Computed values

With a mean-field microkinetic model on r²SCAN+rVV10//rev-vdW-DF2 (worse than guessing on published processes), we obtain for thermal ALD of CuAl on Al/Cu-terminated η2-CuAl(001) (axes b < c < a) from [Cu(Me-amd)]2, then Al(CH3CH(CH2)CH3)3 (doses: 10 Pa for 2 s then 100 Pa for 10 s, with 5 s purges, Me-amd: N,N'-dimethylacetamidinate) (remark: this model missed its lab check; growth from the precursor alone may be false; the precursor already loosens a ligand as it lands; the model has no sink for the precursor's carbon, so any that stays limits growth; the cycles deposit an excess of the co-reactant's metal, off the film's composition, with solid Al4C3 favoured; the co-reactant alone keeps depositing its own metal) a net GPC (Al, 300 °C) of 330000 atoms/nm² and a net GPC (Cu, 300 °C) of 5.8 atoms/nm².